Simulation summary

r2SCAN run on Ta4N5 (tantalum nitride) [I4/m], Ga_Ta finished: q_Bader(Ga) = 1.78 e, μ(Ga) = 0 μB, relaxation volume ΔV_rel = -0.6 Å³, closest Ga-N contact = 2.08 Å
r2SCAN run on gallium mononitride (GaN), S_N-Be_Ga, charge 0, atom: Ga with 3 N at 1.91 to 1.92 Å and 1 S at 2.24 Å, 2.2 Å from the defect finished: ground-state partial charge on gallium from Bader analysis = 1.54 e, defect-induced change in the Bader charge on gallium = -0.07 e
r2SCAN run on gallium monoarsenide (GaAs), S_As-C_As, in the q = 0 charge state finished: Ga Bader charge (one atom, 1.3 Å from the defect center) = 0.87 e, Ga Bader charge averaged over 2 atoms located 2.9 Å from the center of the defect = 0.82 e, Ga Bader charge averaged over 2 atoms located 3.2 Å from the center of the defect = 0.75 e, As Bader charge averaged over 2 atoms located 3.4 Å from the center of the defect = -0.67 e, Ga Bader charge (one atom, 3.9 Å from the defect center) = 0.81 e, Ga Bader charge (one atom, 4.2 Å from the defect center) = 0.76 e
r2SCAN run on rhodium monosilicide (RhSi) [Pnma], vacancy-mediated migration of gallium, at a Si lattice site with a paired Si vacancy, cell axes ordered b < a < c finished: Bader atomic charge of gallium in the transition-state configuration = 0.52 e, μ(Ga) at the transition state = 0 μB, relaxation volume ΔV_rel at the transition state = 0.5 Å³, shortest Ga-Si interatomic distance at the saddle point = 2.38 Å, shortest Ga-Rh interatomic distance at the saddle point = 2.40 Å
r2SCAN run on TiSi [Pnma], Ga migration by the interstitial mechanism, axes b < c < a finished: Bader atomic charge of gallium in the transition-state configuration = -0.73 e, μ(Ga) at the transition state = 0 μB, relaxation volume ΔV_rel at the transition state = 24.5 Å³, shortest Ga-Ti interatomic distance at the saddle point = 2.23 Å, shortest Ga-Si interatomic distance at the saddle point = 2.25 Å
r2SCAN run on beta-gallium sesquioxide, Ti_Ga-C_O, charge -1, on the O site with 4 Ga at 1.87 to 2.07 Å and the Ga site with 6 O at 1.94 to 2.07 Å, atom: Ga with 5 O at 1.94 to 2.35 Å and 1 C at 1.95 Å, 2.0 Å from the defect finished: ground-state partial charge on gallium from Bader analysis = 1.81 e, defect-induced change in the Bader charge on gallium = -0.19 e
r²SCAN on r²SCAN+rVV10 geometries run on hydroxyl-terminated monoclinic HfO2 (-111) (terminal OH: 2.3 nm⁻², bridging OH: 2.3 nm⁻², H2O: 2.3 nm⁻²), Ga atom (in C2H6Ga; bonded to 2 C, and to 2 O of the surface) of the adsorbed product of the step O-H* + GaMe3 → O-GaMe2* + CH4, 0.76 nm⁻² coverage (remark: the product may have lower forms) finished: initial-state Bader charge of Ga (no core hole) = 1.51 e, final-state Bader charge of Ga, including the core-hole charge = 1.83 e, ΔN_Bader of the adsorbate (core-hole state minus ground state, overestimates charge transfer) = 0.24
r²SCAN+rVV10 run on single Ga atom on unsupported 1H-phase MoSe2 monolayer with a pore left by removing one Mo and its full shell of six Se, at its adsorption site finished: net atomic charge of Ga from Bader analysis = -0.11 e, atomic moment of gallium by Hirshfeld analysis = 0.03 μB, net spin moment = 1 μB, shortest Ga–Mo distance d_min = 3.00 Å
r2SCAN run on amorphous SiO2 (densified) containing one interstitial Ga atom, for q = +3, averaged over cells with only the lowest-energy site of each counted (remark: the glass is a bond-switching model) finished: net atomic charge of Ga from Bader analysis = 2.04 e, net spin moment = 0.0 μB
r2SCAN run on additional gallium atom in the amorphous W2C matrix, optimized from starting points in the largest free-volume pockets, avg. over sites (remark: a learned potential made the glass) finished: atoms-in-molecules (AIM) charge on Ga at the saddle of the easiest diffusion jump = 0.24 e, volume of the Bader basin of Ga at the easiest hop's saddle = 12.3 Å³, atomic magnetic moment of Ga at the saddle of the minimum-barrier hop = 0 μB, shortest interatomic distance to Ga at the saddle point of the minimum-barrier jump = 2.15 Å
r2SCAN run on an extra Ga atom in amorphous Ru72B28, relaxed from the largest voids, mean over sites (remark: a learned potential made the glass) finished: Bader effective charge of Ga at its stable site, positive for electron loss = 0.48 e, volume assigned to gallium at rest by Bader partitioning of the charge density = 11.0 Å³, on-site magnetic moment of gallium in its relaxed configuration = 0 μB, shortest interatomic distance from Ga after relaxation = 2.35 Å
r2SCAN run on ZrN [Fm-3m], added Ga atom, having taken the site of one N, which it pushed off finished: q_Bader(Ga) = -0.92 e, μ(Ga) = 0 μB, relaxation volume ΔV_rel = 23.9 Å³, closest Ga-N contact = 1.85 Å